Computed values

Calculations on the (201) surface of CuIrTe4 (space group P21/c) with r2SCAN+rVV10 yield a surface energy γ of 0.69 J/m^2.
With r2SCAN+rVV10, we obtain for the monoclinic Tl6HgMoP8O16F16 (101) surface (space group C2/m) a surface energy γ of 1.13 J/m^2.
Calculations on the triclinic Cs6Pb5InBr18 (210) surface (space group P-1) with r2SCAN+rVV10 yield a surface energy γ of 0.21 J/m^2.
Calculations on the tetragonal KBa2Au4 (301) surface (space group I-42d) with r2SCAN meta-GGA yield a surface energy γ of 0.43 J/m^2.
With r2SCAN+rVV10, we obtain for the tetragonal RaLaYSnOS (001) surface (space group P4/nmm) a surface energy γ of 0.37 J/m^2.
With r2SCAN meta-GGA, we obtain for the monoclinic LiRh2O4 (001) surface (space group P2/m) a surface energy γ of 0.37 J/m^2.
Calculations on the (001) surface of Cs4Li4Cu2Ga2Se5S3 (space group P2) with r2SCAN meta-GGA yield a surface energy γ of 0.33 J/m^2.
Calculations on the cubic La3NBr3 (110) surface (space group I4132) with r2SCAN+rVV10 yield a surface energy γ of 0.61 J/m^2.
Calculations on the cubic Ru2TiSi (110) surface (space group Fm-3m) with r2SCAN meta-GGA yield a surface energy γ of 2.70 J/m^2.
Calculations on the tetragonal NaLi4Ti4Ga6 (001) surface (space group P4/mmm) with r2SCAN+rVV10 yield a surface energy γ of 0.28 J/m^2.
With r2SCAN+rVV10, we obtain for the trigonal CsLa2SbS2 (01-12) surface (space group P-3m1) a surface energy γ of 0.50 J/m^2.
Calculations on the triclinic Mn2Cr5SbO12 (001) surface (space group P-1) with r2SCAN+U yield a surface energy γ of 1.40 J/m^2.
With r2SCAN meta-GGA, we obtain for the trigonal LaAlN2 (01-11) surface (space group P3121) (remark: may be polar) a surface energy γ of 1.76 J/m^2.
With r2SCAN+rVV10, we obtain for the monoclinic PbZn31Te32 (010) surface (space group Pm) a surface energy γ of 0.39 J/m^2.
Calculations on the (100) surface of orthorhombic CaTiO3 (space group Pnma) with r2SCAN meta-GGA yield a surface energy γ of 1.13 J/m^2.
Calculations on the triclinic Cs2La3Th3Ge5Se7 (001) surface (space group P1) with GGA-PBEsol yield a surface energy γ of 0.20 J/m^2.
Calculations on the trigonal Ti2Ag3C (0001) surface (space group P-3m1) with r2SCAN meta-GGA yield a surface energy γ of 0.86 J/m^2.
Calculations on the trigonal CuTi6N3S6 (2-1-12) surface (space group P-31m) with r2SCAN meta-GGA yield a surface energy γ of 0.37 J/m^2.
Calculations on the cubic ScRh2Ga (331) surface (space group Fm-3m) with r2SCAN meta-GGA yield a surface energy γ of 2.01 J/m^2.
With r2SCAN meta-GGA, we obtain for the rhombohedral TiTa4N5 (10-17) surface (space group R-3m) a surface energy γ of 2.72 J/m^2.
Calculations on the orthorhombic Li2SrBr4 (021) surface (space group Cmc21) with r2SCAN meta-GGA yield a surface energy γ of 0.19 J/m^2.
Calculations on the orthorhombic Ta3Co3GaSiAs (110) surface (space group P212121) (spin polarisation off) with r2SCAN meta-GGA yield a surface energy γ of 2.53 J/m^2.
Calculations on the monoclinic MgVO2 (10-2) surface (space group P2/m) with r2SCAN meta-GGA (remark: may be polar) yield a surface energy γ of 1.25 J/m^2.
Calculations on the tetragonal HfZr4Ge3 (001) surface (space group I4/mcm) with r2SCAN meta-GGA yield a surface energy γ of 1.74 J/m^2.
Calculations on the orthorhombic ErScNi (100) surface (space group Pmc21) (spin polarisation off) with r2SCAN meta-GGA yield a surface energy γ of 1.30 J/m^2.
With GGA-PBEsol, we obtain for the (100) surface of TaO (space group Pm-3m) a surface energy γ of 1.86 J/m^2.
With GGA-PBEsol, we obtain for the cubic Ti3Ir2AlO (210) surface (space group Fd-3m) a surface energy γ of 2.51 J/m^2.
With r2SCAN meta-GGA, we obtain for the triclinic Bi10Ge4O23 (01-1) surface (space group P1) a surface energy γ of 0.73 J/m^2.
Calculations on the rhombohedral TlNb3O6 (0001) surface (space group R-3) with r2SCAN+rVV10 (remark: may be polar) yield a surface energy γ of 0.41 J/m^2.
With r2SCAN meta-GGA, we obtain for the tetragonal PdSn2 (110) surface (space group I4/mcm) a surface energy γ of 0.48 J/m^2.
With r2SCAN meta-GGA, we obtain for the monoclinic SrMgCdP2 (102) surface (space group P21/c) a surface energy γ of 0.57 J/m^2.
Calculations on the rhombohedral CuBe3AlO5 (01-12) surface (space group R-3m) with r2SCAN+U yield a surface energy γ of 1.46 J/m^2.